Relaxed structures from a DFT study of CH3 adsorbed on Mo(321) precovered with 7.2 Cl per nm²

They can include metastable forms and reference structures, such as a clean host or a free molecule. Learned potentials proposed many of the starting structures, and made any amorphous part.

A slab (CCl8H3Mo66), relaxed in rev-vdW-DF2 with the first 30 atoms held:
78
Lattice="9.9571 0 0 -1.9914 11.1768 0 0 0 25" pbc="T T F"
Mo 0 0 6
Mo 7.966 1.863 6
Mo 5.974 3.726 6
Mo 3.983 5.588 6
Mo 1.991 7.451 6
Mo 0 9.314 6
Mo 2.987 0.532 6.841
Mo 0.996 2.395 6.841
Mo 8.961 4.258 6.841
Mo 6.97 6.121 6.841
Mo 4.978 7.983 6.841
Mo 2.987 9.846 6.841
Mo 5.974 1.065 7.683
Mo 3.983 2.927 7.683
Mo 1.991 4.79 7.683
Mo 0 6.653 7.683
Mo 7.966 8.516 7.683
Mo 5.974 10.379 7.683
Mo 8.961 1.597 8.525
Mo 6.97 3.46 8.525
Mo 4.978 5.322 8.525
Mo 2.987 7.185 8.525
Mo 0.996 9.048 8.525
Mo -0.996 10.911 8.525
Mo 3.983 0.266 9.366
Mo 1.991 2.129 9.366
Mo 0 3.992 9.366
Mo 7.966 5.854 9.366
Mo 5.974 7.717 9.366
Mo 3.983 9.58 9.366
Mo 6.993 0.801 10.204
Mo 4.993 2.675 10.23
Mo 3.01 4.526 10.205
Mo 1.01 6.399 10.232
Mo -0.973 8.25 10.205
Mo 6.983 10.125 10.229
Mo 0.035 1.317 11.069
Mo 8.01 3.166 11.061
Mo 6.011 5.044 11.074
Mo 4.027 6.892 11.061
Mo 2.029 8.765 11.075
Mo 0.043 10.615 11.062
Mo 4.988 -0.001 11.897
Mo 3.001 1.874 11.856
Mo 1.006 3.724 11.895
Mo -0.982 5.598 11.859
Mo 6.981 7.451 11.897
Mo 4.992 9.329 11.859
Mo 5.984 2.321 12.698
Mo 1.999 6.045 12.704
Mo 7.973 9.768 12.699
Mo 7.944 0.459 12.814
Mo 3.968 4.184 12.816
Mo -0.022 7.909 12.821
Mo 0.995 1.02 13.466
Mo 8.965 3.073 13.503
Mo 6.98 4.752 13.467
Mo 4.974 6.802 13.501
Mo 2.992 8.481 13.47
Mo 0.982 10.523 13.5
Mo 2.013 3.407 14.349
Mo 7.965 7.168 14.336
Mo 3.978 10.904 14.329
Mo 3.863 1.585 14.363
Mo -0.065 5.274 14.362
Mo 5.892 9.009 14.364
Cl 9.046 1.218 15.119
Cl 5.065 4.955 15.11
Cl 1.075 8.673 15.114
Cl 5.671 1.497 16.029
Cl 1.73 5.142 16.063
Cl 7.676 8.904 16.056
C 2.639 2.164 16.214
Cl 8.531 5.807 16.342
Cl 4.522 9.549 16.342
H 2.811 1.08 16.41
H 1.555 2.284 16.415
H 3.194 2.751 16.96

A slab (CCl8H3Mo66), relaxed in rev-vdW-DF2 with the first 30 atoms held:
78
Lattice="9.9571 0 0 -1.9914 11.1768 0 0 0 25" pbc="T T F"
Mo 0 0 6
Mo 7.966 1.863 6
Mo 5.974 3.726 6
Mo 3.983 5.588 6
Mo 1.991 7.451 6
Mo 0 9.314 6
Mo 2.987 0.532 6.841
Mo 0.996 2.395 6.841
Mo 8.961 4.258 6.841
Mo 6.97 6.121 6.841
Mo 4.978 7.983 6.841
Mo 2.987 9.846 6.841
Mo 5.974 1.065 7.683
Mo 3.983 2.927 7.683
Mo 1.991 4.79 7.683
Mo 0 6.653 7.683
Mo 7.966 8.516 7.683
Mo 5.974 10.379 7.683
Mo 8.961 1.597 8.525
Mo 6.97 3.46 8.525
Mo 4.978 5.322 8.525
Mo 2.987 7.185 8.525
Mo 0.996 9.048 8.525
Mo -0.996 10.911 8.525
Mo 3.983 0.266 9.366
Mo 1.991 2.129 9.366
Mo 0 3.992 9.366
Mo 7.966 5.854 9.366
Mo 5.974 7.717 9.366
Mo 3.983 9.58 9.366
Mo 6.993 0.801 10.204
Mo 4.993 2.675 10.23
Mo 3.01 4.526 10.205
Mo 1.009 6.4 10.232
Mo -0.973 8.25 10.205
Mo 6.983 10.125 10.229
Mo 0.035 1.317 11.068
Mo 8.01 3.166 11.062
Mo 6.011 5.044 11.074
Mo 4.027 6.893 11.061
Mo 2.029 8.766 11.075
Mo 0.042 10.614 11.062
Mo 4.988 -0.001 11.897
Mo 3 1.874 11.856
Mo 1.006 3.724 11.895
Mo -0.982 5.598 11.858
Mo 6.981 7.451 11.897
Mo 4.992 9.329 11.859
Mo 5.985 2.321 12.698
Mo 1.999 6.045 12.703
Mo 7.972 9.768 12.699
Mo 7.943 0.459 12.814
Mo 3.968 4.184 12.815
Mo -0.022 7.909 12.821
Mo 0.995 1.02 13.464
Mo 8.966 3.073 13.504
Mo 6.98 4.751 13.467
Mo 4.974 6.803 13.502
Mo 2.992 8.481 13.47
Mo 0.982 10.523 13.499
Mo 2.013 3.407 14.35
Mo 7.965 7.168 14.336
Mo 3.977 10.904 14.33
Mo 3.862 1.584 14.364
Mo -0.064 5.273 14.362
Mo 5.892 9.009 14.365
Cl 9.048 1.219 15.119
Cl 5.064 4.955 15.109
Cl 1.075 8.673 15.112
Cl 5.669 1.496 16.03
Cl 1.728 5.137 16.067
Cl 7.678 8.903 16.056
C 2.635 2.152 16.214
Cl 8.528 5.804 16.34
Cl 4.524 9.552 16.343
H 2.797 1.064 16.395
H 1.552 2.28 16.419
H 3.199 2.726 16.963

A slab (CCl8H3Mo66), relaxed in rev-vdW-DF2 with the first 30 atoms held:
78
Lattice="9.9571 0 0 -1.9914 11.1768 0 0 0 25" pbc="T T F"
Mo 0 0 6
Mo 7.966 1.863 6
Mo 5.974 3.726 6
Mo 3.983 5.588 6
Mo 1.991 7.451 6
Mo 0 9.314 6
Mo 2.987 0.532 6.841
Mo 0.996 2.395 6.841
Mo 8.961 4.258 6.841
Mo 6.97 6.121 6.841
Mo 4.978 7.983 6.841
Mo 2.987 9.846 6.841
Mo 5.974 1.065 7.683
Mo 3.983 2.927 7.683
Mo 1.991 4.79 7.683
Mo 0 6.653 7.683
Mo 7.966 8.516 7.683
Mo 5.974 10.379 7.683
Mo 8.961 1.597 8.525
Mo 6.97 3.46 8.525
Mo 4.978 5.322 8.525
Mo 2.987 7.185 8.525
Mo 0.996 9.048 8.525
Mo -0.996 10.911 8.525
Mo 3.983 0.266 9.366
Mo 1.991 2.129 9.366
Mo 0 3.992 9.366
Mo 7.966 5.854 9.366
Mo 5.974 7.717 9.366
Mo 3.983 9.58 9.366
Mo 6.99 0.815 10.233
Mo 5.003 2.66 10.198
Mo 3.005 4.532 10.222
Mo 1.015 6.387 10.2
Mo -0.985 8.258 10.231
Mo 6.989 10.125 10.221
Mo 0.032 1.306 11.08
Mo 7.997 3.167 11.088
Mo 6.023 5.031 11.064
Mo 4.025 6.902 11.064
Mo 2.038 8.75 11.055
Mo 0.041 10.631 11.056
Mo 1.008 3.728 11.837
Mo 5.012 0.012 11.872
Mo 3.005 1.862 11.883
Mo -0.984 5.569 11.923
Mo 6.991 7.468 11.858
Mo 4.994 9.312 11.876
Mo 3.999 4.192 12.69
Mo 0.008 7.904 12.703
Mo 8.024 0.445 12.8
Mo 5.949 2.337 12.808
Mo 1.976 6.045 12.802
Mo 8.002 9.767 12.817
Mo 0.988 10.348 13.449
Mo 1.057 1.127 13.465
Mo 6.946 4.964 13.511
Mo 4.978 6.604 13.475
Mo 2.985 8.635 13.497
Mo 9.001 2.909 13.554
Mo 1.951 3.408 14.293
Mo 0.014 5.302 14.299
Mo 5.976 8.998 14.285
Mo 3.833 10.849 14.298
Mo 3.964 1.597 14.368
Mo 7.892 7.155 14.414
C -0.774 10.581 14.956
Cl 6.902 3.118 15.08
Cl 3.07 6.794 15.122
H -1.566 9.824 15.152
Cl 7.954 0.014 15.517
H 0.136 10.135 15.45
H 0.943 0.279 15.601
Cl 0.11 3.448 16.031
Cl 3.531 3.288 16.145
Cl -0.335 6.826 16.165
Cl 4.694 0.275 16.375
Cl 6.588 7.916 16.398

A slab (CCl8H3Mo66), relaxed in rev-vdW-DF2 with the first 30 atoms held:
78
Lattice="9.9571 0 0 -1.9914 11.1768 0 0 0 25" pbc="T T F"
Mo 0 0 6
Mo 7.966 1.863 6
Mo 5.974 3.726 6
Mo 3.983 5.588 6
Mo 1.991 7.451 6
Mo 0 9.314 6
Mo 2.987 0.532 6.841
Mo 0.996 2.395 6.841
Mo 8.961 4.258 6.841
Mo 6.97 6.121 6.841
Mo 4.978 7.983 6.841
Mo 2.987 9.846 6.841
Mo 5.974 1.065 7.683
Mo 3.983 2.927 7.683
Mo 1.991 4.79 7.683
Mo 0 6.653 7.683
Mo 7.966 8.516 7.683
Mo 5.974 10.379 7.683
Mo 8.961 1.597 8.525
Mo 6.97 3.46 8.525
Mo 4.978 5.322 8.525
Mo 2.987 7.185 8.525
Mo 0.996 9.048 8.525
Mo -0.996 10.911 8.525
Mo 3.983 0.266 9.366
Mo 1.991 2.129 9.366
Mo 0 3.992 9.366
Mo 7.966 5.854 9.366
Mo 5.974 7.717 9.366
Mo 3.983 9.58 9.366
Mo 6.993 0.801 10.204
Mo 4.993 2.675 10.23
Mo 3.01 4.526 10.206
Mo 1.01 6.399 10.232
Mo -0.972 8.25 10.205
Mo 6.983 10.125 10.229
Mo 0.035 1.317 11.069
Mo 8.01 3.166 11.061
Mo 6.011 5.044 11.074
Mo 4.027 6.892 11.061
Mo 2.029 8.765 11.075
Mo 0.043 10.614 11.062
Mo 4.988 -0.001 11.897
Mo 3 1.874 11.856
Mo 1.006 3.724 11.895
Mo -0.982 5.598 11.859
Mo 6.981 7.451 11.897
Mo 4.992 9.329 11.859
Mo 5.985 2.32 12.698
Mo 1.999 6.044 12.705
Mo 7.973 9.768 12.699
Mo 7.944 0.459 12.813
Mo 3.968 4.184 12.816
Mo -0.022 7.908 12.82
Mo 0.996 1.02 13.465
Mo 8.966 3.073 13.503
Mo 6.98 4.752 13.467
Mo 4.974 6.803 13.502
Mo 2.992 8.481 13.47
Mo 0.982 10.523 13.499
Mo 2.012 3.407 14.35
Mo 7.965 7.168 14.336
Mo 3.978 10.904 14.329
Mo 3.863 1.585 14.364
Mo -0.064 5.274 14.362
Mo 5.892 9.009 14.364
Cl 9.047 1.218 15.119
Cl 5.065 4.955 15.11
Cl 1.075 8.674 15.114
Cl 5.671 1.498 16.029
Cl 1.728 5.138 16.066
Cl 7.678 8.905 16.055
C 2.639 2.158 16.213
Cl 8.529 5.806 16.341
Cl 4.524 9.55 16.343
H 2.804 1.074 16.411
H 1.553 2.28 16.406
H 3.191 2.742 16.963

A slab (CCl8H3Mo66), relaxed in rev-vdW-DF2 with the first 30 atoms held:
78
Lattice="9.9571 0 0 -1.9914 11.1768 0 0 0 25" pbc="T T F"
Mo 0 0 6
Mo 7.966 1.863 6
Mo 5.974 3.726 6
Mo 3.983 5.588 6
Mo 1.991 7.451 6
Mo 0 9.314 6
Mo 2.987 0.532 6.841
Mo 0.996 2.395 6.841
Mo 8.961 4.258 6.841
Mo 6.97 6.121 6.841
Mo 4.978 7.983 6.841
Mo 2.987 9.846 6.841
Mo 5.974 1.065 7.683
Mo 3.983 2.927 7.683
Mo 1.991 4.79 7.683
Mo 0 6.653 7.683
Mo 7.966 8.516 7.683
Mo 5.974 10.379 7.683
Mo 8.961 1.597 8.525
Mo 6.97 3.46 8.525
Mo 4.978 5.322 8.525
Mo 2.987 7.185 8.525
Mo 0.996 9.048 8.525
Mo -0.996 10.911 8.525
Mo 3.983 0.266 9.366
Mo 1.991 2.129 9.366
Mo 0 3.992 9.366
Mo 7.966 5.854 9.366
Mo 5.974 7.717 9.366
Mo 3.983 9.58 9.366
Mo 6.984 0.804 10.234
Mo 5.001 2.662 10.204
Mo 3.002 4.536 10.232
Mo 1.017 6.384 10.195
Mo -0.979 8.264 10.223
Mo 6.991 10.114 10.204
Mo 0.047 1.304 11.06
Mo 8.007 3.175 11.072
Mo 6.006 5.031 11.072
Mo 4.012 6.901 11.069
Mo 2.039 8.758 11.061
Mo 0.039 10.635 11.072
Mo 6.983 7.452 11.831
Mo 4.999 0.018 11.862
Mo 3.004 1.86 11.894
Mo 1.014 3.74 11.866
Mo -0.974 5.582 11.887
Mo 4.997 9.289 11.921
Mo 7.978 0.451 12.707
Mo 4.006 4.183 12.713
Mo 0.017 7.914 12.678
Mo 5.959 2.315 12.823
Mo 1.969 6.057 12.805
Mo 7.958 9.769 12.802
Mo 1.001 1.209 13.507
Mo 8.97 2.883 13.468
Mo 6.99 4.89 13.47
Mo 2.973 8.681 13.499
Mo 1.007 10.352 13.473
Mo 4.999 6.609 13.583
Mo 3.996 1.577 14.344
Mo -0.02 5.322 14.334
Mo 7.876 7.147 14.299
Mo 5.99 8.952 14.307
Mo 1.913 3.416 14.352
Mo 3.948 10.858 14.39
Cl 7.07 3.074 15.127
Cl 2.903 6.832 15.083
Cl -0.915 10.528 15.108
H 5.375 6.257 15.824
C 6.043 7.15 15.848
Cl 3.718 3.355 16.035
Cl -0.422 7.067 16.093
Cl 5.681 10.508 16.155
Cl 0.559 3.973 16.336
Cl 4.592 0.27 16.362
H 6.942 6.774 16.387
H 5.57 7.86 16.55

A slab (CCl8H3Mo66), relaxed in rev-vdW-DF2 with the first 30 atoms held:
78
Lattice="9.9571 0 0 -1.9914 11.1768 0 0 0 25" pbc="T T F"
Mo 0 0 6
Mo 7.966 1.863 6
Mo 5.974 3.726 6
Mo 3.983 5.588 6
Mo 1.991 7.451 6
Mo 0 9.314 6
Mo 2.987 0.532 6.841
Mo 0.996 2.395 6.841
Mo 8.961 4.258 6.841
Mo 6.97 6.121 6.841
Mo 4.978 7.983 6.841
Mo 2.987 9.846 6.841
Mo 5.974 1.065 7.683
Mo 3.983 2.927 7.683
Mo 1.991 4.79 7.683
Mo 0 6.653 7.683
Mo 7.966 8.516 7.683
Mo 5.974 10.379 7.683
Mo 8.961 1.597 8.525
Mo 6.97 3.46 8.525
Mo 4.978 5.322 8.525
Mo 2.987 7.185 8.525
Mo 0.996 9.048 8.525
Mo -0.996 10.911 8.525
Mo 3.983 0.266 9.366
Mo 1.991 2.129 9.366
Mo 0 3.992 9.366
Mo 7.966 5.854 9.366
Mo 5.974 7.717 9.366
Mo 3.983 9.58 9.366
Mo 6.985 0.811 10.23
Mo 5.004 2.665 10.206
Mo 2.999 4.537 10.225
Mo 1.019 6.388 10.207
Mo -0.982 8.262 10.231
Mo 6.993 10.114 10.205
Mo 0.043 1.302 11.057
Mo 8.003 3.179 11.076
Mo 6.02 5.029 11.06
Mo 4.021 6.904 11.075
Mo 2.036 8.753 11.06
Mo 0.036 10.628 11.073
Mo 4.991 0.016 11.86
Mo 2.998 1.859 11.889
Mo 1.012 3.739 11.858
Mo -0.982 5.587 11.896
Mo 6.981 7.464 11.861
Mo 4.99 9.313 11.896
Mo 7.974 0.457 12.701
Mo 3.999 4.182 12.702
Mo 0.011 7.905 12.703
Mo 5.95 2.324 12.818
Mo 1.968 6.043 12.824
Mo 7.939 9.772 12.819
Mo 0.991 1.202 13.494
Mo 8.974 2.891 13.463
Mo 6.968 4.932 13.503
Mo 4.983 6.611 13.47
Mo 2.983 8.664 13.498
Mo 0.996 10.34 13.467
Mo 3.923 1.619 14.341
Mo -0.001 5.304 14.333
Mo 5.966 9.039 14.338
Mo 1.972 3.384 14.367
Mo 7.896 7.133 14.365
Mo 3.902 10.864 14.355
Cl 7.08 3.087 15.128
Cl 3.066 6.832 15.126
Cl -0.925 10.535 15.11
C 3.565 3.157 16.015
H 3.406 4.257 16.01
H 4.67 3.073 16.055
Cl -0.294 7.01 16.076
Cl 5.675 10.773 16.061
Cl 4.49 0.225 16.315
Cl 0.564 3.901 16.32
Cl 6.514 7.666 16.333
H 3.152 2.751 16.949
